First-principles data

A Ga atom (bonded to 4 O; 2.75 Å from the defect) at an O vacancy (charge +2; the missing O was bonded to 2 In, 1 Ga and 1 Zn; nearest metals Zn at 2.5 Å, In at 2.5 Å, Ga at 2.7 Å, In at 2.8 Å and Zn at 3.1 Å) in InGaZnO₄ with an amorphous structure was studied in LAK on r2SCAN geometries (remark: such values missed their lab check; a learned potential made the glass), where its NQCC C_Q for Ga-71 equals -15.1 MHz.